r2SCAN+rVV10 gives a freestanding (011)-oriented Hf₀.₅Zr₀.₅O₂ thin film 8 cation layers thick, cut from the ferroelectric orthorhombic Pca2_1 phase (c as the polar axis, Hf and Zr alternating plane by plane, 37 Å² slab cell carrying 1 added F⁻ on its positive face and the same number of added H⁺ on its negative face) (remark: not checked against measurements) a mean bond length of F bound to 1 cation (at the polarization's positive face) of 1.91 Å, a mean Bader charge of F bound to 1 cation (at the polarization's positive face) of -0.69 e, a mean bond length of oxygen with 2 cation neighbours on the positively polarised face of 1.98 Å, a mean net Bader charge of O coordinated to 2 metal atoms at the positive polar face of -1.25 e, a mean bond length of oxygen with 3 cation neighbours on the positively polarised face of 2.10 Å and a mean net Bader charge of O coordinated to 3 metal atoms at the positive polar face of -1.29 e. r2SCAN+rVV10 gives a free-standing (112) film of 8 cation layers cut from tetragonal (P42/nmc) HfO2 (indexed on a 3.6 × 3.6 × 5.2 Å cell, with 2 × (O replaced by 2 F) on each face per 36 Å² cell) (remark: not checked against measurements; it may have no barrier to the lower form; only metastable) a mean bond length of F bound to 1 cation (at the face with the lower vacuum level) of 1.89 Å, a mean Bader charge of F bound to 1 cation (at the face with the lower vacuum level) of -0.67 e, a mean d(M–F_2c) on the lower-E_vac face of 2.14 Å, an avg. F Bader charge (bound to 2 cations, lower-E_vac face) of -0.75 e, a mean d(M–O_3c) on the lower-E_vac face of 2.05 Å and an avg. O Bader charge (bound to 3 cations, lower-E_vac face) of -1.29 e. r2SCAN+rVV10 predicts that a freestanding (111)-oriented ZrO₂ thin film 5 cation layers thick, cut from the ferroelectric orthorhombic Pca2_1 phase (polar along c, each face carrying 4 × 2 F in place of 4 O per 46 Å²) (remark: not checked against measurements) has a mean bond length of F bound to 1 cation (at the polarization's positive face) of 1.89 Å, a mean Bader charge of F bound to 1 cation (at the polarization's positive face) of -0.65 e, a mean bond length of fluorine with 2 cation neighbours on the positively polarised face of 2.16 Å, a mean net Bader charge of F coordinated to 2 metal atoms at the positive polar face of -0.74 e, a mean bond length of fluorine with 3 cation neighbours on the positively polarised face of 2.24 Å and a mean net Bader charge of F coordinated to 3 metal atoms at the positive polar face of -0.79 e.